Interstitial N in bixbyite In2O3 [Ia-3] (charge +1, spin 1, about C1 symmetry, nucleus: In with 6 O at 2.09 to 2.36 Å and 1 N at 2.33 Å, 2.33 Å from the atom with the most spin) was studied in r²SCAN on HSE06 geometries, where its ¹¹⁵In nuclear quadrupole coupling constant equals 132 MHz and its Voronoi atomic spin population ρ equals 0.010 electrons.
Within r²SCAN on HSE06 geometries, a gallium antisite on the zinc site paired with an indium vacancy defect in InGaZnO4 [P2/m] (Ga and Zn ordered in rows, charge -1, spin 1/2, on the In site with 6 O at a mean 2.19 Å, about Cs symmetry, nucleus: In with 6 O at 2.15 to 2.21 Å, 3.83 Å from the atom with the most spin) is found to have a ¹¹⁵In nuclear quadrupole coupling constant of 141 MHz and a Voronoi atomic spin population ρ of 0.000 electrons.